DFT results

Crystal  Symmetry  System  Method  Remark  Result
hexagonal S2 Sc1 Tl1  P6$_3$/mmc, no. 194  +2% (0001) biaxial strain  PET-OMAD-S (machine-learned potential)  -  energy relative to the unstrained cell 5.656 meV/atom; mean in-plane stress, positive in tension 1.972 GPa
Zn3SSe2  Cmcm  -  MACE-MPA-0 (machine-learned potential)  -  volume 30.1 Å³/atom
HfZrO4  P-3m1  +6.75% shear strain between [1-100] and [11-20]  PET-OMat-S+D3(BJ) (machine-learned potential)  -  energy relative to the unstrained cell 26.87 meV/atom; shear stress 9.246 GPa
tetragonal Ge1 O6 Sn5  P4mm, no. 99  -  PBE  -  calculated band gap 0.20 eV
CuGaSeTe  I212121  +1% biaxial strain in the (001) plane  LDA  -  lattice constant a 5.774 Å; lattice constant b 5.784 Å; lattice constant c 11.25 Å; density 6.007 g/cm³; mean distance to the nearest neighbour 2.432 Å; shortest distance from Se to its first shell of neighbours 2.384 Å
Hf2ZrTiSe8  I-4  -  r2SCAN  doubtful: it includes the strain energy of another functional's geometry  formation energy -1.18 eV/atom
orthorhombic Se3 Te1 V2  Pmn2$_1$, no. 31  -  PBE+D3(BJ)  -  calculated band gap 0.00 eV
Co3NiSi8  Cmmm  +1% biaxial strain in the (001) plane, other dimensions held  LDA  -  mean distance to the nearest neighbour 2.299 Å; shortest distance from Co to its first shell of neighbours 2.296 Å; longest distance from Co to its first shell of neighbours 2.316 Å